Simulation summary

According to PBEsol, Al3As2Sb (Imm2) has a formation energy per atom of -0.32 eV per atom.
At the PBE level, SiGe₅C₂ (P4̄2m) shows a formation energy per atom of 0.52 eV per atom.
According to PBE, Hf₅ZrAl₂N₂ (Cm) (remark: doubtful: it includes the strain energy of another functional's geometry) has a formation energy per atom of -0.94 eV per atom.
At the r2SCAN+D3(BJ) level, Si₃GeO₈ (P3m1) shows a formation energy per atom of -2.64 eV per atom.